First-principles data

Crystal & Space group & Case & Method & Result \\
\hline
triclinic Pt3Ge2Si2 & P-1 & In dopant on a Ge site, substituted fraction x = 1/10 & HSE06 & DOS within ~0.4 eV of EF 0.245 states/eV per atom \\
tetragonal Ca2Pd3AuAl4 & P-4m2 & Zr dopant on a Ca site, substituted fraction x = 1/8 & r2SCAN & DOS within ~0.4 eV of EF 0.497 states/eV per atom \\
orthorhombic Ca2Pt3AlSi4 & C222 & Ni dopant on a Pt site (4-fold site), substituted fraction x = 1/9 & HSE03 & DOS within ~0.4 eV of EF 0.310 states/eV per atom \\
Ca2HfPt7P3 & I-4m2 & neutral Ca interstitial, 26-atom cell & r2SCAN & DOS within ~0.4 eV of EF 0.329 states/eV per atom \\
La2Y2Hf3 & Amm2 & - & MS0 & DOS within ~0.4 eV of EF 1.344 states/eV per atom; mixing energy relative to Y4Hf3 and La4Hf3 in the I4/mmm structure 12.41 meV atom⁻¹ \\
hexagonal YNi4Ga6 & P-6m2 & neutral Ni antisite on the Ga site (12-fold site), 33-atom simulation cell & PBEsol & DOS within ~0.4 eV of EF 0.448 states/eV per atom \\
monoclinic Ti6C5F & C2/m & O dopant on a C site (site 2 of 3), substituted fraction x = 1/20 & r2SCAN & DOS within ~0.4 eV of EF 0.327 states/eV per atom \\
monoclinic Ag3Al & C2/c & neutral missing Ag atom (next to 8 Ag and 4 Al), 32-atom simulation cell & r2SCAN & DOS within ~0.4 eV of EF 0.289 states/eV per atom \\
AlB2-type ScB2 & P6/mmm & - & TM & DOS within ~0.4 eV of EF 0.294 states/eV per atom \\
cubic CdSe (cadmium selenide) & Fm-3m & Gd dopant on a Cd site, substituted fraction x = 1/16 & BEEF-vdW & DOS within ~0.4 eV of EF 0.237 states/eV per atom; spin polarization near the Fermi level -74.61 %; total spin magnetic moment of the cell 7.006 μB; maximum site-projected spin moment 6.707 μB \\
cubic MoPtNi4 & F-43m & Co dopant on a Ni site, substituted fraction x = 1/16 & HSE06 & DOS within ~0.4 eV of EF 0.550 states/eV per atom \\
triclinic Pd5Al2 & P-1 & neutral Pd antisite on the Al site, 28-atom simulation cell & HSE06 & DOS within ~0.4 eV of EF 0.307 states/eV per atom \\
Ta3Ni & Pm-3n & - & r2SCAN & DOS within ~0.4 eV of EF 0.980 states/eV per atom \\
monoclinic Ti3WGe4Si4 & P2 & Ta dopant on a Ti site (next to 6 Ge, 4 Si, 2 Ti and 2 W), substituted fraction x = 1/6 & OFR2 & DOS within ~0.4 eV of EF 0.395 states/eV per atom \\
MoN & P3m1 & V substituting for Mo, 1 in 18 & r2SCAN+SOC & DOS within ~0.4 eV of EF 0.540 states/eV per atom \\
cubic Ti4As3 & I-43d & vanadium dopant on a Ti site, substituted fraction x = 1/16 & AM05 & DOS within ~0.4 eV of EF 0.826 states/eV per atom \\